Simulation summary

When PtSi$_2$ (space group Pnnm) is calculated with GGA-PBEsol, the density of states N(E) averaged over approximately E$_F$ ± 0.2 eV is 0.329 states/eV per atom, the Hill-averaged shear modulus G$_H$ is 71.37 GPa, the Young's modulus (Voigt–Reuss–Hill average) is 187.3 GPa, the Poisson's ratio from the Hill-averaged bulk and shear moduli is 0.312, the longitudinal wave speed c$_L$ in a polycrystal is 5.444 km s⁻¹ and the isotropic aggregate V$_S$ is 2.844 km s⁻¹.
When VRh (space group Cmmm) is calculated with TASK, the density of states N(E) averaged over approximately E$_F$ ± 0.2 eV is 0.572 states/eV per atom and the mean magnitude of the group velocity on the Fermi surface is 3.280 10⁵ m/s.
We ran HSE on γ''-NbNi$_3$ and found that its density of states N(E) averaged over approximately E$_F$ ± 0.2 eV is 0.275 states/eV per atom and its mean magnitude of the group velocity on the Fermi surface is 5.997 10⁵ m/s.
We ran HSE on Sn$_3$SSe$_2$Te$_3$ (space group P3m1) and found that its density of states N(E) averaged over approximately E$_F$ ± 0.2 eV is 0.336 states/eV per atom.
We ran r²SCAN on ordered Ga$_{0.75}$Al$_{0.25}$As$_{0.25}$Sb$_{0.75}$ (space group P3m1) ([11-20] axis strained uniaxially by -3%) and found that its density of states N(E) averaged over approximately E$_F$ ± 0.2 eV is 0.020 states/eV per atom, its strain-induced change in total energy is 7.460 meV/atom and its σ$_{uniaxial}$ (tensile > 0) is -2.979 GPa.
We ran r²SCAN+D3(BJ)-ATM on Li$_3$Zn (space group Fm-3m) and found that its density of states N(E) averaged over approximately E$_F$ ± 0.2 eV is 0.421 states/eV per atom, its mean magnitude of the group velocity on the Fermi surface is 8.033 10⁵ m/s, its free-carrier plasma energy averaged over all directions is 7.072 eV and its ρ$_{0λ}$ averaged over transport directions is 8.772 10⁻¹⁶ Ω m².
When Mg$_5$C (space group R-3m) is calculated with r²SCAN+SOC, the density of states N(E) averaged over approximately E$_F$ ± 0.2 eV is 0.444 states/eV per atom.
When PbGe$_9$ (space group R3m) is calculated with GFN1-xTB (tight binding), the density of states N(E) averaged over approximately E$_F$ ± 0.2 eV is 0.088 states/eV per atom.
We ran HSE on Pt$_3$Pd$_2$Cu (space group P-3m1) and found that its density of states N(E) averaged over approximately E$_F$ ± 0.2 eV is 0.952 states/eV per atom.
When Ta4Nb (space group R-3m) is calculated with WC, the density of states N(E) averaged over approximately E$_F$ ± 0.2 eV is 1.341 states/eV per atom.
When ordered ZrS$_{1.5}$Se$_{0.5}$ (space group P3m1) (in the Mo$_2$S$_3$Se lattice) is calculated with TASK, the density of states N(E) averaged over approximately E$_F$ ± 0.2 eV is 0.342 states/eV per atom.
We ran GGA-PBEsol on MgScIrNi (space group F-43m) (in the MgScIrRh lattice) and found that its density of states N(E) averaged over approximately E$_F$ ± 0.2 eV is 0.382 states/eV per atom, its mean magnitude of the group velocity on the Fermi surface is 4.191 10⁵ m/s and its largest atomic spin magnetic moment is 0.000 μ_B.
When InCu$_4$Sn (space group F-43m) is calculated with MS1, the density of states N(E) averaged over approximately E$_F$ ± 0.2 eV is 0.235 states/eV per atom.
We ran LDA (VWN) on La$_2$Ru$_2$Zn (space group Immm) and found that its density of states N(E) averaged over approximately E$_F$ ± 0.2 eV is 0.621 states/eV per atom.
When CaYS$_2$ (space group P4/mmm) is calculated with HSE12s, the density of states N(E) averaged over approximately E$_F$ ± 0.2 eV is 0.255 states/eV per atom and the mean magnitude of the group velocity on the Fermi surface is 8.955 10⁵ m/s.
We ran GGA-PBEsol on ZrHf$_2$CN$_2$ (space group Imm2) and found that its density of states N(E) averaged over approximately E$_F$ ± 0.2 eV is 0.265 states/eV per atom, its Hill-averaged shear modulus G$_H$ is 182.4 GPa, its Young's modulus (Voigt–Reuss–Hill average) is 445.5 GPa, its free-carrier plasma energy averaged over all directions is 7.074 eV, its ρ$_{0λ}$ averaged over transport directions is 9.194 10⁻¹⁶ Ω m² and its Poisson's ratio from the Hill-averaged bulk and shear moduli is 0.221.